Crystal & Case & Method & Remark & Initial-state average ICOHP of the back bonds to Ge left unbroken, for surface Ge that gains 1 added Br neighbors [eV] & Back-bond strength as mean ICOHP after modification, intact Ge–Ge bonds of surface Ge bonded to 1 added Br [eV] \\
\hline
initially bare Ge(100), with buckled dimers (p(2×2)), after adsorbing 6.3 Br per nm² & 1.28 nm² cell & r2SCAN+rVV10 & from a provisional projection & -4.86 & -4.97 \\